Computed values

r²SCAN+rVV10 gives the band of the Mo-N stretch of N bonded to two C and Mo (mixed with the rock of CH3 bonded to C; skeletal bend at Mo bonded to three N and O; one mode per cell) at the reacting site after the step O-H* + Mo(NtBu)2(NMe2)2 → O-Mo(NtBu)2(NMe2)* + HNMe2 on (101)-oriented alpha-cristobalite SiO2 with 4.9 Q3 Si-OH surface sites per nm² (in-plane cell area of 1.6 nm²) (remark: not checked against measurements; the product may have lower forms) an infrared intensity per cell for polarization perpendicular to the surface of 1.7 km/mol.